Calculations on molybdenum at an interstitial site in m-hafnium(IV) oxide (net spin 1 μB at charge +5 and 2 μB at charge +4) with DD-r²SCAN (remark: the spin is unsure; an unsure charge correction; the host also self-traps holes; such values missed their lab check) yield a vertical optical emission energy, defect to valence band, charge +4 before capture of 0.62 eV and an E<sub>abs</sub> for hole photoemission to the valence band from q = +5 (vertical) of 2.60 eV.